Computed values

When an Sn atom inserted into amorphous Ta2N (atom relaxed after insertion at the largest voids, unweighted mean over sites) is calculated with PBEsol on r2SCAN geometries (remark: the same calculation in r2SCAN missed its lab check; a learned potential made the glass; single hops understate the barrier to diffusion), the migration barrier of the lowest-energy single hop, relative to its starting site is 2.18 eV.